Crystal  Space group  System  Method  Remark  Result
L12 Fe3Ga  Pm-3m  Hg substituting for Ga, 25% Hg  HSE12  doubtful: the run may have ended in a false, metastable or unconverged electronic or spin state  density of states within about 0.4 eV of the Fermi level 0.450 states/eV per atom; spin polarisation near the Fermi level -48.44 %
trigonal TiPt$_2$SSe$_5$  P3m1  -  GFN1-xTB (tight binding)  doubtful: it relaxed to a cell whose proportions differ from the given one's by over 8%  density of states within about 0.4 eV of the Fermi level 0.995 states/eV per atom
tetragonal TiIr$_4$Zn$_2$Ga  P4/mmm  Nb on the Ti site (NbTi), sublattice concentration 1/4  r²SCAN+SOC  -  density of states within about 0.4 eV of the Fermi level 0.182 states/eV per atom
tetragonal Mg$_9$In$_4$  I4/m  neutral missing In atom (VIn), 39 atoms per supercell  HSE12  -  density of states within about 0.4 eV of the Fermi level 0.334 states/eV per atom
tetragonal Ru$_2$NiCu  P4/mmm  -  r²SCAN  -  density of states within about 0.4 eV of the Fermi level 1.173 states/eV per atom
rhombohedral Ti$_3$Al$_2$  R$\bar{3}$m  -  GGA-PBEsol  -  density of states within about 0.4 eV of the Fermi level 0.945 states/eV per atom; spin polarisation near the Fermi level -0.40 %; largest spin moment on one atom 0.387 μB
monoclinic Pt$_2$SnSb$_3$  Pm  Pb on the Sb site (PbSb) (site 3 of 3), Pb doping level: 8.33%  optB88-vdW  -  density of states within about 0.4 eV of the Fermi level 0.301 states/eV per atom
Mg14InSn  P4/mmm  neutral N interstitial, 32-atom cell  GGA-PBEsol  -  density of states within about 0.4 eV of the Fermi level 0.405 states/eV per atom
hexagonal WC  -  Mn on the W site (MnW), sublattice concentration 1/18  r²SCAN  -  density of states within about 0.4 eV of the Fermi level 0.138 states/eV per atom
tetragonal Ca$_4$AuZn  P4/mmm  neutral missing Au atom (VAu), 24 atoms per supercell  GGA-PBEsol  -  density of states within about 0.4 eV of the Fermi level 0.847 states/eV per atom
rhombohedral HfTaVC$_2$  R3m  Si on the C site ($\mathrm{Si_{C}}$) (next to 3 Ta and 3 V), sublattice concentration 1/14  optB88-vdW  -  density of states within about 0.4 eV of the Fermi level 0.495 states/eV per atom
Cr4FeAl6  Immm  -  mBEEF  not the ground state  density of states within about 0.4 eV of the Fermi level 0.407 states/eV per atom; spin polarisation near the Fermi level -14.86 %; largest spin moment on one atom 3.125 μB
CaNi4Sb2  I4/mcm  -  r²SCAN-L  -  density of states within about 0.4 eV of the Fermi level 0.628 states/eV per atom
HfVS$_2$Se$_2$  -  Bi on the vanadium site ($\mathrm{Bi_{V}}$) in a sheet, sublattice concentration 1/6  r²SCAN  -  density of states within about 0.4 eV of the Fermi level 0.362 states/eV per atom; spin polarisation near the Fermi level 73.56 %; net spin moment of the cell 4.116 μB; largest spin moment on one atom 1.283 μB
HfSnTe4  P3m1  I at the Te position (site 3 of 4), 1 of 16 replaced  HSE06+D3(BJ)  -  density of states within about 0.4 eV of the Fermi level 0.237 states/eV per atom
tetragonal La$_2$Au$_4$AgGe$_3$  P$\bar{4}$m2  neutral Ge-on-Au antisite (GeAu) (site 2 of 3), 30 atoms per supercell  r²SCAN+rVV10+SOC  -  density of states within about 0.4 eV of the Fermi level 0.378 states/eV per atom
CaRu2C2  I4/mmm  neutral Ca-on-Ru antisite, 25-atom cell  r²SCAN+D3(BJ)  -  density of states within about 0.4 eV of the Fermi level 0.348 states/eV per atom
orthorhombic TaRuP  Pnma  neutral Ru-on-Ta antisite (RuTa), 24 atoms per supercell  HSE  -  density of states within about 0.4 eV of the Fermi level 0.239 states/eV per atom
Ta2N  P-31m  V substituting for Ta, 1 in 18  r²SCAN  -  density of states within about 0.4 eV of the Fermi level 0.372 states/eV per atom
cubic Ca$_2$PtAu  Fm$\bar{3}$m  neutral missing Pt atom (VPt), 32 atoms per supercell  HSE  -  density of states within about 0.4 eV of the Fermi level 0.407 states/eV per atom
BaLaAl2O6  Fm-3m  Sc substituting for La, 1 in 4  r²SCAN+D3(BJ)-ATM  -  density of states within about 0.4 eV of the Fermi level 0.614 states/eV per atom
monoclinic VPt$_4$  C2/m  Mn on the vanadium site ($\mathrm{Mn_{V}}$), sublattice concentration 1/6  r²SCAN  doubtful  density of states within about 0.4 eV of the Fermi level 1.055 states/eV per atom; spin polarisation near the Fermi level 11.71 %; net spin moment of the cell 2.522 μB; largest spin moment on one atom 4.025 μB
MoRu5  P-6m2  -  HSE  -  density of states within about 0.4 eV of the Fermi level 0.725 states/eV per atom
tetragonal AgSn$_2$  I4/mmm  neutral missing Sn atom (VSn), 27 atoms per supercell  LDA  -  density of states within about 0.4 eV of the Fermi level 0.410 states/eV per atom
monoclinic CaPtGe  P2$_1$/c  -  GGA-PBEsol  -  density of states within about 0.4 eV of the Fermi level 0.300 states/eV per atom
orthorhombic BaSi$_6$  Cmcm  -  r²SCAN  -  density of states within about 0.4 eV of the Fermi level 0.304 states/eV per atom
cubic Ba$_2$TaRuO$_6$  Fm$\bar{3}$m  -  GGA-PBEsol  -  density of states within about 0.4 eV of the Fermi level 0.377 states/eV per atom; spin polarisation near the Fermi level -37.88 %; largest spin moment on one atom 0.614 μB
orthorhombic UTcC$_2$  Pnma  N on the C site (NC) (next to 2 Tc and 4 U), N doping level: 6.25%  HSE  -  density of states within about 0.4 eV of the Fermi level 0.662 states/eV per atom
A15 Nb$_3$Sn  -  Be on the Sn site (BeSn), sublattice concentration 1/8  GGA-PBEsol  -  density of states within about 0.4 eV of the Fermi level 1.150 states/eV per atom
monoclinic CrTiTaC$_3$  Cm  Mn on the Cr site (MnCr) (site 2 of 2), sublattice concentration 1/4  r²SCAN  -  density of states within about 0.4 eV of the Fermi level 0.225 states/eV per atom; spin polarisation near the Fermi level -4.05 %; net spin moment of the cell 0.337 μB; largest spin moment on one atom 2.533 μB
tetragonal Fe$_2$GeSi  P4/mmm  -  TM  doubtful: the average over energy may be far from the value at the Fermi level itself, and can even change the other way  density of states within about 0.4 eV of the Fermi level 0.420 states/eV per atom
AlB2-type WB2  P6/mmm  -  r²SCAN  -  density of states within about 0.4 eV of the Fermi level 0.424 states/eV per atom